Calculated properties

A cadmium-on-copper substitution in tetragonal Hf₃Co₂Cu (P4/mmm) (1 of 4 replaced) was studied in r2SCAN+rVV10 (remark: doubtful: it includes the strain energy of another functional's geometry), where its energy of substitution equals -1.68 eV. A silicon-on-phosphorus substitution in tetragonal copper selenophosphate (I-42m) (1 of 4 replaced) was studied in HSE06 (remark: doubtful: it includes the strain energy of another functional's geometry), where its energy of substitution equals -0.86 eV. Mn substituting for Rh in Hf3Rh2PdGaAl2 (Cm) (1 in 6) was studied in r2SCAN, where its energy of substitution equals 2.24 eV. Within PBEsol, a zinc-on-aluminum substitution (site 2 of 2) in rhombohedral InAlO₃ (R3) (1 of 8 replaced) is found to have an energy of substitution of 5.73 eV.